Calculated properties

| Formula | Space group | Method | Unscreened plasma energy of free electrons [eV] | Least unscreened plasma energy over polarisations [eV] | Lowest plasmon [eV] | Sunlight absorbed by an opaque piece [%] | Daylight through a 10 nm film [%] | Width of hyperbolic range [eV] |
|---|---|---|---|---|---|---|---|---|
| Ga2IrRu | P4/mmm, #123 | r2SCAN | 6.38 | 6.17 | 19.76 | 43 | 37 | 0.00 |